{"compound": "amorphous silicon lanthanum oxynitride (La/(Si+La) = 0.37, N/(N+O) = 0.6)", "method": "r²SCAN+rVV10", "remark": "a learned potential made the glass; this method failed its lab check; its conductivities tend to be low", "AF thermal conductivity at room temperature [W/m·K]": 0.731, "thermal diffusivity α at room temperature [mm²/s]": 0.368}
{"compound": "amorphous Si0.83Zn0.17O1.83", "method": "r²SCAN+rVV10", "remark": "a learned potential made the glass; the cells have voids; this method failed its lab check; its conductivities tend to be low", "AF thermal conductivity at room temperature [W/m·K]": 0.815, "thermal diffusivity α at room temperature [mm²/s]": 0.471}
{"compound": "amorphous Al0.78P0.22O1.72", "method": "r²SCAN+rVV10", "remark": "a learned potential made the glass; this method failed its lab check; its conductivities tend to be low", "AF thermal conductivity at room temperature [W/m·K]": 1.12, "thermal diffusivity α at room temperature [mm²/s]": 0.506}
{"compound": "amorphous As0.09Se0.06S0.85", "method": "r²SCAN+rVV10", "remark": "a learned potential made the glass; this method failed its lab check; its conductivities tend to be low", "AF thermal conductivity at room temperature [W/m·K]": 0.155, "thermal diffusivity α at room temperature [mm²/s]": 0.116}
{"compound": "amorphous Si0.45Al0.41Zr0.14O1.795", "method": "r²SCAN+rVV10", "remark": "a learned potential made the glass; this method failed its lab check; its conductivities tend to be low", "AF thermal conductivity at room temperature [W/m·K]": 0.930, "thermal diffusivity α at room temperature [mm²/s]": 0.453}
{"compound": "amorphous Ti0.75Ta0.25O2.125", "method": "r²SCAN+rVV10", "remark": "a learned potential made the glass; this method failed its lab check; its conductivities tend to be low", "AF thermal conductivity at room temperature [W/m·K]": 0.986, "thermal diffusivity α at room temperature [mm²/s]": 0.393}
{"compound": "amorphous B-H-N-C (18 at.% H, 12 at.% N and 7 at.% C, balance B, 1.759 g/cc)", "method": "r²SCAN+rVV10", "remark": "a learned potential made the glass; this method failed its lab check; its conductivities tend to be low", "AF thermal conductivity at room temperature [W/m·K]": 0.998, "thermal diffusivity α at room temperature [mm²/s]": 0.511}
{"compound": "amorphous lanthanum aluminum oxynitride (Al/(La+Al) = 0.39, N/(N+O) = 0.05)", "method": "r²SCAN+rVV10", "remark": "a learned potential made the glass; this method failed its lab check; its conductivities tend to be low", "AF thermal conductivity at room temperature [W/m·K]": 0.749, "thermal diffusivity α at room temperature [mm²/s]": 0.351}
{"compound": "amorphous Si0.52B0.24P0.17Zn0.07O1.895", "method": "r²SCAN+rVV10", "remark": "a learned potential made the glass; this method failed its lab check; its conductivities tend to be low", "AF thermal conductivity at room temperature [W/m·K]": 0.727, "thermal diffusivity α at room temperature [mm²/s]": 0.427}
{"compound": "amorphous Ta0.2Te0.8O2.1", "method": "r²SCAN+rVV10", "remark": "a learned potential made the glass; this method failed its lab check; its conductivities tend to be low", "AF thermal conductivity at room temperature [W/m·K]": 0.535, "thermal diffusivity α at room temperature [mm²/s]": 0.257}
{"compound": "amorphous Hf77Al15Zr8 oxynitride with 22% N", "method": "r²SCAN+rVV10", "remark": "a learned potential made the glass; this method failed its lab check; its conductivities tend to be low", "AF thermal conductivity at room temperature [W/m·K]": 0.831, "thermal diffusivity α at room temperature [mm²/s]": 0.331}
{"compound": "amorphous Al0.65La0.25Sr0.1O1.45", "method": "r²SCAN+rVV10", "remark": "a learned potential made the glass; this method failed its lab check; its conductivities tend to be low", "AF thermal conductivity at room temperature [W/m·K]": 0.845, "thermal diffusivity α at room temperature [mm²/s]": 0.391}
{"compound": "amorphous Ta0.5Zr0.3La0.2O2.15", "method": "r²SCAN+rVV10", "remark": "a learned potential made the glass; this method failed its lab check; its conductivities tend to be low", "AF thermal conductivity at room temperature [W/m·K]": 0.758, "thermal diffusivity α at room temperature [mm²/s]": 0.327}
{"compound": "amorphous Si85Ca15 oxide", "method": "r²SCAN+rVV10", "remark": "a learned potential made the glass; this method failed its lab check; its conductivities tend to be low", "AF thermal conductivity at room temperature [W/m·K]": 0.890, "thermal diffusivity α at room temperature [mm²/s]": 0.510}
{"compound": "amorphous Si0.36Al0.35Y0.29O1.68", "method": "r²SCAN+rVV10", "remark": "a learned potential made the glass; this method failed its lab check; its conductivities tend to be low", "AF thermal conductivity at room temperature [W/m·K]": 0.893, "thermal diffusivity α at room temperature [mm²/s]": 0.412}
{"compound": "amorphous zirconium lutetium oxynitride (Lu/(Zr+Lu) = 0.33, N/(N+O) = 0.5)", "method": "r²SCAN+rVV10", "remark": "a learned potential made the glass; this method failed its lab check; its conductivities tend to be low", "AF thermal conductivity at room temperature [W/m·K]": 0.789, "thermal diffusivity α at room temperature [mm²/s]": 0.347}
{"compound": "amorphous Sn0.09Te0.74S0.17", "method": "r²SCAN+rVV10", "remark": "a learned potential made the glass; this method failed its lab check; its conductivities tend to be low", "AF thermal conductivity at room temperature [W/m·K]": 0.136, "thermal diffusivity α at room temperature [mm²/s]": 0.116}
{"compound": "amorphous zirconium aluminum silicon hafnium oxynitride (Al/(Zr+Al+Si+Hf) = 0.24, Si/(Zr+Al+Si+Hf) = 0.19, Hf/(Zr+Al+Si+Hf) = 0.05, N/(N+O) = 0.36)", "method": "r²SCAN+rVV10", "remark": "a learned potential made the glass; this method failed its lab check; its conductivities tend to be low", "AF thermal conductivity at room temperature [W/m·K]": 0.937, "thermal diffusivity α at room temperature [mm²/s]": 0.396}
{"compound": "amorphous hafnium barium oxynitride (Ba/(Hf+Ba) = 0.39, N/(N+O) = 0.44)", "method": "r²SCAN+rVV10", "remark": "a learned potential made the glass; this method failed its lab check; its conductivities tend to be low", "AF thermal conductivity at room temperature [W/m·K]": 0.556, "thermal diffusivity α at room temperature [mm²/s]": 0.287}
{"compound": "amorphous Zn0.46In0.26Sn0.15Ga0.13O1.345", "method": "r²SCAN+rVV10", "remark": "a learned potential made the glass; this method failed its lab check; its conductivities tend to be low", "AF thermal conductivity at room temperature [W/m·K]": 0.825, "thermal diffusivity α at room temperature [mm²/s]": 0.311}
{"compound": "amorphous Si51B37P12 oxide", "method": "r²SCAN+rVV10", "remark": "a learned potential made the glass; this method failed its lab check; its conductivities tend to be low", "AF thermal conductivity at room temperature [W/m·K]": 0.767, "thermal diffusivity α at room temperature [mm²/s]": 0.458}
{"compound": "amorphous Ga0.13Ge0.25Se0.62", "method": "r²SCAN+rVV10", "remark": "a learned potential made the glass; this method failed its lab check; its conductivities tend to be low", "AF thermal conductivity at room temperature [W/m·K]": 0.183, "thermal diffusivity α at room temperature [mm²/s]": 0.132}
{"compound": "amorphous Ge0.4Se0.39S0.21", "method": "r²SCAN+rVV10", "remark": "a learned potential made the glass; this method failed its lab check; its conductivities tend to be low", "AF thermal conductivity at room temperature [W/m·K]": 0.182, "thermal diffusivity α at room temperature [mm²/s]": 0.129}
{"compound": "amorphous Ta79Si12La9 oxide", "method": "r²SCAN+rVV10", "remark": "a learned potential made the glass; this method failed its lab check; its conductivities tend to be low", "AF thermal conductivity at room temperature [W/m·K]": 0.651, "thermal diffusivity α at room temperature [mm²/s]": 0.309}